Computed values

r2SCAN+rVV10 gives Br-covered Ag(111) at a coverage of 1.2 Br atoms/nm², starting from the clean surface (simulation cell with a 0.86 nm² cross-section parallel to the surface) a broken backbonds per supercell of 0.
r2SCAN+rVV10 predicts that initially bare α-MoO3(010), after replacing 0.8 O per nm² by S (1.29 nm² cell) (remark: the slab may be too thin) has a broken backbonds per supercell of 0.
r2SCAN+rVV10 predicts that S-covered Au(100) at a coverage of 11.9 S atoms/nm², starting from the clean surface (simulation cell with a 1.34 nm² cross-section parallel to the surface) (remark: a rebuilt layer, which a real surface needn't reach) has a broken backbonds per supercell of 91.
r2SCAN+rVV10 predicts that N-covered Al(100) at a coverage of 3.1 N atoms/nm², starting from the clean surface (simulation cell with a 1.27 nm² cross-section parallel to the surface) (remark: a rebuilt layer, which a real surface needn't reach) has a broken backbonds per supercell of 10.
r2SCAN+rVV10 predicts that an a-Si2N2O surface with 1.7 NH2, 3.4 OH and 3.4 NH per nm², after 0.8 HF per nm² have adsorbed (simulation cell with a 1.18 nm² cross-section parallel to the surface) (remark: a rebuilt layer, which a real surface needn't reach; one patch of a glass that a learned potential made; the starting surface has a lower form) has a broken backbonds per supercell of 3.
r2SCAN+rVV10 gives I-covered Ru(10-10) at a coverage of 4.4 I atoms/nm², starting from the clean surface (simulation cell with a 0.92 nm² cross-section parallel to the surface) (remark: r2SCAN+rVV10's magnetism here may be an artefact) a broken backbonds per supercell of 0.
r2SCAN+rVV10 gives GaN(10-10) with one OH on each top Ga and one H on each top N, after adsorption of 4.1 HCl per nm² (simulation cell with a 0.99 nm² cross-section parallel to the surface) (remark: a rebuilt layer, which a real surface needn't reach) a broken backbonds per supercell of 3.
r2SCAN+rVV10 gives Ge(111), each top Ge atom capped by one H, after adsorption of 1.6 HF nm⁻² (simulation cell with a 1.25 nm² cross-section parallel to the surface) (remark: a rebuilt layer, which a real surface needn't reach) a broken backbonds per supercell of 1.
r2SCAN+rVV10 predicts that I/Si(100), coverage 3.4 I nm⁻², adsorbed on the clean p(2×2) buckled-dimer reconstruction (simulation cell with a 1.18 nm² cross-section parallel to the surface) has a broken backbonds per supercell of 0.
r2SCAN+rVV10 gives AlN(10-10), with one NH2 on each top Al and one H on each top N, after adsorbing 8.6 HCl per nm² (0.93 nm² cell) (remark: a rebuilt layer, which a real surface needn't reach) a broken backbonds per supercell of 6.
r2SCAN+rVV10 predicts that pristine rutile GeO2(110) after substitution of 2 Br for each of 3.7 O/nm² (simulation cell with a 1.07 nm² cross-section parallel to the surface) (remark: a rebuilt layer, which a real surface needn't reach; sensitive to the slab's thickness; this coverage is unstable against its neighbours, or a lower structure was missed) has a broken backbonds per supercell of 5.
r2SCAN+rVV10 gives initially bare Pd(111), after adsorbing 3.8 F per nm² (0.79 nm² cell) (remark: its electronic state is in doubt; r2SCAN+rVV10's magnetism here may be an artefact) a broken backbonds per supercell of 0.